PBEsol predicts that LaAuO2 (R-3m) (at 10 GPa) has a stiffness matrix element C11 of 195.5 GPa, a stiffness matrix element C12 of 110.1 GPa, a stiffness matrix element C13 of 125.2 GPa, a stiffness matrix element C33 of 255.7 GPa and a stiffness matrix element C44 of -6.87 GPa.

MEAM (force field) gives Mn6FeNi7 (P4/mmm) a stiffness matrix element C11 of 70.15 GPa, a stiffness matrix element C12 of 242.2 GPa, a stiffness matrix element C13 of 146.0 GPa, a stiffness matrix element C33 of 202.2 GPa and a stiffness matrix element C44 of 83.83 GPa.

PET-OMat-S (machine-learned potential) gives bcc Al (remark: doubtful: the cell is unstable against strain in DFT) a stiffness matrix element C11 of 18.95 GPa, a stiffness matrix element C12 of 89.48 GPa and a stiffness matrix element C44 of 24.44 GPa.

PET-MAD-S 1.6 (machine-learned potential) predicts that tetragonal Ag2H8ScY (I-4) has a stiffness matrix element C11 of 81.48 GPa, a stiffness matrix element C12 of 67.44 GPa, a stiffness matrix element C13 of 50.78 GPa, a stiffness matrix element C33 of 133.2 GPa and a stiffness matrix element C44 of -3.39 GPa.